Simulation summary

Q: What does HSE06 give for the Si_Hf-B_Si associate in HfO4Si in #141 (charge 0, spin 1/2, about C1 symmetry, nucleus: Si with 4 O at 1.59 to 1.66 Å, 3.13 Å from the atom with the most spin) (remark: a lower, rearranged state exists)?
A: The spin density integrated over the atom's Voronoi cell is 0.005 electrons, the s-orbital spin population in the atom's PAW sphere is -0.001 electrons, the p-orbital spin population in the atom's PAW sphere is -0.001 electrons and the d contribution to the site's PAW-sphere spin magnetisation is 0.005 electrons.

Q: What does DD-PBE0 on HSE06 geometries give for the S_C-S_C associate in 4H-CSi (4H polytype, charge +1, spin 1/2, on the hexagonal site of C and the quasi-cubic site of C, about Cs symmetry, nucleus: Si with 4 C at 1.88 to 1.89 Å, 2.71 Å from the atom with the most spin)?
A: The spin density integrated over the atom's Voronoi cell is 0.053 electrons.

Task: estimate the DD-PBE0 on HSE06 geometries result for a Ru_Ti center in rutile O2Ti (charge -1, spin 1/2, about D2h symmetry, nucleus: Ru with 6 O at 2.00 to 2.05 Å, part of the defect and with the most spin).
Answer: spin density integrated over the atom's Voronoi cell 0.798 electrons

Task: estimate the DD-PBE0 on HSE06 geometries result for the N_O-Mg_Hf associate in ferroelectric orthorhombic HfO2 (charge +2, spin 1/2, on the O site with 3 Hf at a mean 2.10 Å, about C1 symmetry, nucleus: Hf with 7 O at 2.08 to 2.28 Å, 3.02 Å from the atom with the most spin) (remark: the electron may be partly the host's own).
Answer: spin density integrated over the atom's Voronoi cell 0.011 electrons

Task: estimate the r2SCAN on HSE06 geometries result for F on O's site next to W on Hf's site in HfZrO4 in Pc (polar orthorhombic phase, Hf and Zr in alternate (001) planes, charge -1, spin 1, on the O site with 2 Hf and 1 Zr at a mean 2.11 Å, about C1 symmetry, nucleus: W with 5 O at 2.05 to 2.25 Å, 1 F at 2.32 Å and 1 Zr at 2.81 Å, part of the defect and with the most spin).
Answer: spin density integrated over the atom's Voronoi cell 1.508 electrons

Q: What does r2SCAN on HSE06 geometries give for Sc on Zr's site next to a vacancy of O in monoclinic ZrO2 in P21/c (charge 0, spin 1/2, on the O site with 3 Zr at a mean 2.09 Å, about C1 symmetry, nucleus: Zr with 6 O at 2.04 to 2.26 Å, with the most spin)?
A: The spin density integrated over the atom's Voronoi cell is 0.312 electrons.

Q: What does r2SCAN on HSE06 geometries give for the S_P-O_P associate in zincblende GaP (charge +1, spin 1/2, about Cs symmetry, nucleus: Ga with 2 P at 2.37 Å and 1 S at 2.46 Å, with the most spin) (remark: this charge is never the stable one)?
A: The spin density integrated over the atom's Voronoi cell is 0.413 electrons.

Q: What does HSE06 give for the V_O-Zr_La associate in hexagonal La2O3 (charge 0, spin 1/2, on the O site with 4 La at a mean 2.39 Å, about Cs symmetry, nucleus: La with 6 O at 2.34 to 2.78 Å, 3.76 Å from the atom with the most spin) (remark: this charge is never the stable one)?
A: The spin density integrated over the atom's Voronoi cell is 0.100 electrons, the s-orbital spin population in the atom's PAW sphere is 0.002 electrons, the p-orbital spin population in the atom's PAW sphere is 0.006 electrons, the d contribution to the site's PAW-sphere spin magnetisation is 0.034 electrons and the f-orbital spin population in the atom's PAW sphere is 0.004 electrons.